silicon (100) surface, 2×1 dimer reconstruction, with one hydrogen atom on each dimer atom, reaction Mo(CO)6 → Mo(CO)5* + CO, 1.18 nm² cell
functional: rev-vdW-DF2//r²SCAN+rVV10
remark: r2SCAN+rVV10 missed its lab check on barriers
transition-state energy relative to the adsorbed state: 1.41 eV
transition-state energy relative to the separated reactants: 1.05 eV

NH2-terminated α-cristobalite SiO2(101) surface (4.9 groups per nm²), reaction N-H* + Si2Cl6 → N-Si(SiCl3)Cl2* + HCl (first ligand exchange; SiCl3 = trichlorosilyl), 1.63 nm² cell
functional: ωB97M-V//r²SCAN+rVV10
remark: r2SCAN+rVV10 missed its lab check on barriers; a higher saddle may lie on the way; the surface is metastable, as it has a lower form
forward reaction barrier from the adsorbed state: 0.51 eV
transition-state energy relative to the separated reactants: -0.46 eV
activation energy of the reverse reaction starting from the adsorbed products: 0.34 eV
ΔE‡_overall, largest rise from any state to a subsequent one, desorption step included: 0.61 eV